DFT results

Formula	Space group	Theory	Remark	Result
Chevrel phase InMo<sub>6</sub>Se<sub>8</sub>	R-3, #148	DFT (r2SCAN)	-	formation energy -0.58 eV per atom
LaCoSbO	P4/nmm, #129	DFT (r2SCAN)	-	density 7.14 g/cm³; energy above competing phases 89 meV/atom; cohesive energy 5.30 eV/atom; states at Fermi level 0.31 per eV per atom
Dy<sub>3</sub>SbO<sub>3</sub>	C2/m, #12	G₀W₀@r2SCAN	4f levels left out	calculated band gap by G0W0 1.38 eV
Na<sub>3</sub>Cu<sub>2</sub>FeO<sub>6</sub>	C2/m, #12	r2SCAN+U	-	formation energy -1.33 eV per atom